Calculated properties

α-cristobalite SiO2(101) with 4.9 single silanols per nm², gain peak (mostly the O-H stretch of OH bonded to Hf; the 2nd highest in wavenumber of 3 such) in the infrared difference spectrum (after less before, reacting groups only, field normal to the surface, 20 cm-1 line width) of the step O-Hf(C5H5)(OH)2* + H2O → O-Hf(OH)3* + CpH (earlier: HfCp(NMe2)3 binds at O-H and loses NMe2 as HNMe2, then H2O replaces the grafted group's NMe2 with OH, releasing HNMe2 (twice)), 1.6 nm² cell by r2SCAN+rVV10 (remark: not checked against measurements; the product may have lower forms) → infrared intensity gained (per cell, as that of one line of the same height) 17 km/mol